* sodium iodide NaI (P63mc, hexagonal): GGA-PBE calculated density 2.72 g/cm^3, cohesive energy (E_coh) 2.43 eV atom⁻¹; vs experimental value: NaI (Fm-3m): density 3.67 g/cm³ (undoped), cohesive energy 2.55 eV per atom
* K3NaVBr6 (R-3m): r2SCAN+U net spin moment 0.00 Bohr magnetons per atom
* chalcocyanite (CuSO4): r²SCAN maximum altermagnetic splitting ΔE_max 0.14 eV, avg. altermagnetic splitting ΔE_avg 0.019 eV, energy by which the lowest altermagnetic ordering is favored over its best non-AM competitor 1.5 meV per magnetic atom
* tantalum cobalt germanide Ta7CoGe2 (Cmc21, orthorhombic): GGA-PBE calculated density 14.21 g/cm^3, E_hull (compound itself excluded from the hull) 140 meV per atom, cohesive energy (E_coh) 7.09 eV atom⁻¹, Fermi-level density of states 0.78 per eV per atom
* palladium mercury germanide Pd2HgGe (Cmcm, orthorhombic): r²SCAN bulk modulus B0 118 GPa
* L12 ScGa3 (Pm-3m): r²SCAN enthalpy of formation -0.51 eV atom⁻¹
* rubidium thallium niobium selenide Rb2TlNbSe4 (I-42m, tetragonal): r2SCAN+rVV10 net spin moment 0.00 Bohr magnetons per atom
* KCrBr2F2 (P2/c, monoclinic): r2SCAN+U calculated density 3.33 g/cm^3, E_hull (compound itself excluded from the hull) 55 meV per atom